First-principles data

Formula  Case  Theory  Remark  Vacuum level (VL) shift due to the adsorbate, referenced to the adsorbate-free surface [eV]
α-cristobalite SiO2(101) with 4.9 single silanols per nm²  adsorbed product of the step O-WF5* + N2H4 → O-WF4(NHNH2)* + HF (earlier: WF6 binds at O-H and loses F as HF), coverage 0.61 per nm²  r²SCAN on r²SCAN+rVV10 geometries  the product may have lower forms  0.13
hydroxylated α-Al2O3(0001), with 5.1 terminal OH and 5.1 bridging OH per nm²  reacted HF (split into F (on Al) and H2O (with OH from the slab, with no bond to the surface)), coverage 0.73 per nm²  r²SCAN on r²SCAN+rVV10 geometries  other products may be lower  -0.06
F/a-HfO2 at 6.7 F atoms nm⁻²  adsorbed atomic O, θ = 0.84 nm⁻²  r²SCAN on r²SCAN+rVV10 geometries  one small patch, and a learned potential made the glass; the surface is metastable, as it has a lower form; a bond of the surface opens  0.19
pristine (10-10) facet of β-phase Si3N4  intact adsorbed EtOH, θ = 0.76 nm⁻²  r²SCAN on r²SCAN+rVV10 geometries  a bond of the surface opens  -1.39
Si0.5Ge0.5(100)-(2×1), with one Cl on each dimer atom  reacted O2 (split into 2 × O (on Si)), coverage 0.82 per nm²  r²SCAN on r²SCAN+rVV10 geometries  one random arrangement of the alloy; other products may be lower  -0.02